transition-state theory on optB88-vdW//r2SCAN+rVV10 gives H2 adsorbed on amorphous MoO3 with 4.1 OH per nm² (a model of molybdenum's native oxide), carrying the product of O-H* + MoO2(acac)2 → O-MoO2(acac)* + Hacac (1.46 nm² supercell, gas pressure 10 Pa) (remark: not checked against measurements; one patch of a glass that a learned potential made; the precursor's own reaction is doubtful) a log10(θ) at adsorption-desorption equilibrium for the intact molecule, 250 °C, reactions ignored of -6.8.
optB88-vdW//r2SCAN+rVV10 predicts that the reaction Ru(cymene)(chd·H)* + H2 → RuH(cymene)(chd·H)* + H* (with that H on an atom that held the fragment) on product state of O-H* + Ru(cymene)(chd) → O-Ru(cymene)(chd·H)* on amorphous HfO2 with 6.7 OH per nm² (A = 1.19 nm² per cell) (remark: not checked against measurements; a product has no bond to the surface, and might desorb; one patch of a glass that a learned potential made; other bonds change too) has a reaction energy from the separated reactants to the adsorbed products of -0.42 eV.